formula  case  functional  remark  isotropic component of the ⁵⁷Fe A tensor [MHz]  axial component T of the ⁵⁷Fe hyperfine tensor (A∥ = a_iso + 2T) [MHz]
wurtzite GaN  N–Fe defect pair (N_{i}–Fe_{Ga}), charge -1, spin 3/2, about Cs symmetry, nucleus: Fe with 5 N at 1.91 to 2.10 Å, part of the defect and with the most spin  r2SCAN on HSE06 geometries  transition-metal guests' couplings missed their lab check; the orbital term is left out, and may be large  -10.7  -6.53